Calculated properties

| compound | system | method | TS Si···O distance (bond cleavage) [Å] | imaginary frequency of the transition state (magnitude, rigid slab) [cm-1] | transition-state net Bader charge of the adsorbate [e] | change in forward activation energy on including zero-point energy [eV] |
|---|---|---|---|---|---|---|
| reaction Si(CH3)(OC(CH3)(CHC(CH3)(O)))* → acac* + SiCH3* on Pt(111) | acac: acetylacetonate | rev-vdW-DF2 | 2.38 | 89 | 1.27 | -0.04 |